Compound & Space group & Case & Method & Remark & Result & experiment \\
\hline
cubic Zr$_{2}$BaTlO$_{6}$ & Fm$\bar{3}$m & - & r²SCAN & - & net spin moment 0.00 μB/atom & - \\
monoclinic Al$_{2}$Mg$_{2}$Sr$_{3}$Li$_{2}$N$_{6}$ & Cm & - & HSE & - & calculated lowest direct bandgap 3.28 eV; calculated energy gap including spin-orbit interaction 3.13 eV & - \\
rhombohedral Ba$_{3}$B$_{2}$Te$_{6}$ & R$\bar{3}$c & - & HSE & - & net spin moment 0.00 μB/atom & - \\
TiB4O2N4 & P-1 & (001) surface & r²SCAN & - & specific surface energy 0.06 J m-2 & - \\
hexagonal NdSiC$_{6}$ & P6/mmm & - & r²SCAN+D4 & - & rigidity modulus 72 GPa; Young's modulus (Y) 183 GPa & - \\
tetragonal AlZn$_{6}$Mg$_{8}$CuSe$_{16}$ & I$\bar{4}$2m & - & r²SCAN & - & rigidity modulus 22 GPa; Young's modulus (Y) 58 GPa & - \\
monoclinic GeO$_{2}$ & P2/m & - & HSE & - & calculated band gap 3.22 eV & GeO2 (rutile, P42/mnm): band gap = 4.68 eV \\
monoclinic RhLiSi$_{2}$O$_{6}$(11$\bar{1}$) surface & C2/c & - & r²SCAN & - & specific surface energy 1.57 J m-2 & - \\
tetragonal CdPt$_{2}$Ti & P4/mmm & - & r²SCAN & - & incompressibility 170 GPa & - \\
Li2Y4W7O22 & P3 & - & r²SCAN & - & net spin moment 0.00 μB/atom & - \\
monoclinic NH$_{4}$TlGe$_{2}$Cl$_{6}$ & Pc & - & HSE & - & calculated band gap 3.66 eV & - \\
rhombohedral GaInSe$_{3}$ & R3m & - & r²SCAN+rVV10 & - & energy barrier for interlayer sliding 2.13 meV Å⁻² & - \\
orthorhombic AuPt$_{3}$Ti$_{3}$ScGe$_{4}$ & Pmm2 & - & r²SCAN & - & incompressibility 148 GPa & - \\
rhombohedral Nb$_{2}$TiB$_{6}$ & R$\bar{3}$m & - & r²SCAN & - & net spin moment 0.00 μB/atom & - \\
monoclinic SrB$_{4}$N$_{5}$H & P2$_{1}$/c & - & HSE & - & calculated band gap 4.00 eV & - \\
tetragonal SnGe$_{15}$Si$_{8}$ & P$\bar{4}$2m & - & r²SCAN & - & rigidity modulus 58 GPa; Young's modulus (Y) 140 GPa & - \\
tetragonal VNiKS$_{4}$ & P4$_{2}$/mnm & - & r²SCAN+rVV10 & - & ΔH$_{f}$ -0.97 eV per atom & - \\
hexagonal Ta$_{4}$RuN$_{3}$(10$\bar{1}$2) surface & P$\bar{6}$m2 & - & r²SCAN & - & specific surface energy 2.86 J m-2 & - \\
rhombohedral In$_{27}$CuAs$_{27}$I & R3 & - & HSEsol & - & calculated band gap 0.33 eV & - \\
rhombohedral Cs$_{12}$O$_{3}$Te$_{2}$ & R$\bar{3}$m & - & r²SCAN+rVV10 & - & decomposition energy (negative if stable) 22 meV atom⁻¹ & - \\
trigonal Mn$_{2}$LiSi$_{2}$Te$_{6}$ & P312 & - & r²SCAN & - & density 5.21 g/cc; decomposition energy (negative if stable) 55 meV atom⁻¹; cohesive energy (E$_{coh}$) 3.21 eV per atom; density of states at the Fermi level 0.24 per eV per atom & - \\
triclinic Nb$_{2}$Se$_{9}$ & P$\bar{1}$ & - & r²SCAN+rVV10 & - & incompressibility 21 GPa & - \\
rhombohedral PtY$_{8}$CaTe$_{8}$ & R$\bar{3}$ & - & r²SCAN+rVV10 & - & density 6.22 g/cc; decomposition energy (negative if stable) 11 meV atom⁻¹; cohesive energy (E$_{coh}$) 5.12 eV per atom; density of states at the Fermi level 0.35 per eV per atom & - \\
orthorhombic Nd$_{2}$Sr$_{2}$O$_{5}$ & Cmcm & - & HSE & 4f levels left out & calculated lowest direct bandgap 4.49 eV & - \\